DFT results

At the GGA-PBEsol level, InN shows a lattice parameter a of 3.539 Å, a c-axis lattice parameter of 5.716 Å, a D_calc of 6.901 g cm⁻³, a mean NN distance of 2.157 Å and a minimum atomic pair distance r_min of 2.157 Å. As measured, InN (P63mc) has a = 3.533, c = 5.693 Å (hexagonal) and a density of 6.81 g/cm³ (298 K).
At the PET-OMat-S (machine-learned potential) level, Ta3B2(100) in P4/mbm (9.3 Å thick) shows a surface energy per unit area of 3.1 J m⁻².